DFT results

At the r2SCAN+rVV10 level, Ce-substituted Pca2₁ Hf0.5Zr0.5O2, 12.5% of cation sites (0% biaxial strain relative to the polar phase's (111) plane, lowest-energy orientation for this phase, one Hf14Zr14Ce4O64 SQS cell) shows a mean Bader charge of Ce of 2.41 e, a mean Bader charge of Hf of 2.73 e, a mean Bader charge of Zr of 2.69 e and a mean Bader charge of O of -1.34 e.